DFT results

Crystal  Symmetry  Case  Functional  Magnetization M [μ_B/atom]
Hf₃VS₈  #10  under uniaxial strain of +2% in the [010] direction  PBE+D3(BJ)  0.09
MnBiTe₃  #12  -  r2SCAN+rVV10  0.00
La₃FeAl₂O₉  #65  -  rev-vdW-DF2  0.08
Sr₂NiAsO₆  #225  -  r²SCAN  0.00
CoNi2Al3  P4/mmm  +2% biaxial strain in the (001) plane  GGA-PBEsol  0.07
α-nickel monosulfide  -  with the lattice vectors of NiAs  GGA-PBE  0.00
VWO5  Pmn21  -1.2% biaxial strain in the (001) plane  r²SCAN  0.14
BaMnZn₂  #123  FM  WC  0.92
Li₄Ag₂Mn₂O₇  #5  -  PBE+U  0.53
manganese aluminum  #221  +1.5% shear, axes [110] and [001]  LDA  0.89
2H-BaMnO3  P63/mmc  spins ferromagnetic  WC  0.60
AuMn  #221  with the lattice vectors of AuZn  MS2  2.09